Computed values

Calculations on Na3GeTe3 (P21/c) with HSE yield a theoretical bandgap energy of 2.15 eV.